First-principles data

According to r2SCAN, the (N_O + N_O) complex in rhombohedral lanthanum aluminum oxide [R-3c] (C1-symmetric defect with net charge +1) has a d(N–N) at the defect of 1.408 angstrom and a net integrated spin magnetization of 1 Bohr magnetons. According to r2SCAN, the (Zr_Al + N_i) complex in w-aluminum nitride (defect charge 0, Cs point symmetry) has a d(N–N) at the defect of 1.481 angstrom and a net integrated spin magnetization of 0 Bohr magnetons.